rev-vdW-DF2 on r2SCAN+rVV10 geometries gives one V atom on a free-standing trigonal-prismatic (1H) WS₂ monolayer with two adjacent S top-bottom pairs missing (remark: not checked against measurements; leaving the opening costs more) an out-of-plane migration barrier through the layer from the landing site of 1.87 eV.